* potassium magnesium vanadium chloride KMgVCl$_{6}$ (space group C2/c, monoclinic): r²SCAN+U+rVV10 magnetisation μ$_{0M}$ 0.099 T
* TaNi$_{4}$Rh intermetallic (space group F$\bar{4}$3m, cubic): DFT (r2SCAN) magnetisation μ$_{0M}$ 0.27 T, spin polarization at the Fermi level -23 %
* CrMnRhGa intermetallic (space group F$\bar{4}$3m, cubic): DFT (r2SCAN) magnetisation μ$_{0M}$ 0.22 T, spin polarization at the Fermi level 81 %
* NaEuPt2P2 (space group P63/mmc): DFT (r2SCAN) magnetisation μ$_{0M}$ 0.64 T, spin polarization at the Fermi level 39 %
* manganese tantalum sulfide MnTaS$_{4}$ (space group P2/m, monoclinic): r²SCAN+rVV10 magnetisation μ$_{0M}$ 0.38 T, spin polarization at the Fermi level 46 %
* potassium lead tin bromide KPbSnBr$_{6}$ (space group P$\bar{3}$1c, trigonal): r²SCAN+rVV10 magnetisation μ$_{0M}$ 0.036 T
* MnSn2F6 (space group C2/c): r²SCAN+U+rVV10 magnetisation μ$_{0M}$ 0.37 T
* TiMnGa$_{2}$ intermetallic (space group P4/mmm, tetragonal): DFT (r2SCAN) magnetisation μ$_{0M}$ 0.59 T, spin polarization at the Fermi level -15 %
* lanthanum aluminum germanide La$_{6}$AlGe$_{2}$ (space group Immm, orthorhombic): DFT (r2SCAN) magnetisation μ$_{0M}$ 0.023 T, spin polarization at the Fermi level 5 %
* Y$_{8}$RhAg$_{2}$ intermetallic (space group C2/m, monoclinic): DFT (r2SCAN) magnetisation μ$_{0M}$ 0.037 T, spin polarization at the Fermi level 15 %
* lithium europium oxide Li$_{2}$Eu$_{5}$O$_{8}$ (space group C2/m, monoclinic): DFT (r2SCAN) magnetisation μ$_{0M}$ 1.83 T, spin polarization at the Fermi level 100 %
* Sr₂FeSnO₆ (space group P4/mmm, no. 123): r²SCAN+U magnetisation μ$_{0M}$ 0.37 T, spin polarization at the Fermi level 100 %